Calculated properties

formula  space group  functional  result
pseudobrookite-type Ga2TiO5  -  r²SCAN  ΔE(VB1–VB2) 0.07 eV
K3MnRe2O9  P-3m1  r2SCAN+U  PDOS(EF) of manganese 3d orbitals per eV per atom of Mn 0.055; PDOS(EF) of rhenium 5d orbitals per eV per atom of Re 0.67; PDOS(EF) of oxygen 2p orbitals per eV per atom of O 0.11
La2ZnGe3  #25  r²SCAN  unscreened plasma energy of the conduction electrons 3.25 eV; smallest eigenvalue of the unscreened plasma frequency tensor 2.49 eV; lowest plasmon energy ħω_pl 13.52 eV; Q_LSP (−ε′/ε″) at 633 nm 0.00; solar absorptivity of the opaque material 44 %; daylight transmission at 10 nm thickness 29 %
Mn2TiS4  #8  r²SCAN  shear modulus G 32.3 GPa; Young's modulus (Y) 81.9 GPa; Poisson's ratio σ 0.27; density ρ 3.71 g cm⁻³; bulk modulus 58.9 GPa; universal anisotropy 0.23
W2Co3Pt4  C2/m  r²SCAN  second-order elastic constant C11 422 GPa; second-order elastic constant C12 226 GPa; second-order elastic constant C13 159 GPa; second-order elastic constant C22 367 GPa; second-order elastic constant C23 213 GPa; second-order elastic constant C33 402 GPa
CsBaMn2I8  #147  r2SCAN+U+rVV10  avg. Bader vol. (Cs) 44.8 Å³; avg. Bader vol. (Ba) 30.1 Å³; avg. Bader vol. (Mn) 16.0 Å³; avg. Bader vol. (I) 53.9 Å³
KHg(CN)2Cl·H2O  #62  r2SCAN+rVV10  avg. Bader vol. (Cl) 31.5 Å³
CoPt2O6  P-31m  r2SCAN+U  saturation magnetic polarisation Js 0.60 T; spin polarisation at the Fermi level -89 %